DFT results

When BaPbO3 (R-3) is calculated with DFT (r2SCAN), the static dielectric constant is 14.5.
We ran DFT-PBEsol on In2Al3As4Sb (R3m, No. 160) (on the lattice of In2Al3P4Sb) (remark: without LO-TO splitting) and found that its highest zone-center phonon is 399 cm-1.